Calculated properties

transition-state theory on r2SCAN+rVV10 gives the reaction Hf(NMe2)4 → C8H23HfN4* + H* (by C-H scission; Hf(NMe2)4 = tetrakis(dimethylamido)hafnium) at a full inhibitor layer of butanethiol (bound by BuSH → C4H9S* + ½ H2; 5.9 per nm²) on clean Mo(110) (1.54 nm² cell, gas at 10 Pa) (remark: not checked against measurements; from a constrained structure, not a true saddle; the inhibitors move aside, over an unknown barrier; with estimated vibrations) an Arrhenius activation energy referenced to the adsorbed state at 250 °C of 5.84 eV, a log10 A (s⁻¹), reaction from the adsorbed state, 250 °C of 9.1, a lg(k/s⁻¹) for the reaction starting from the adsorbed state, 250 °C of -47.2 and a log10 of the reaction probability per surface collision at 250 °C of -61.4.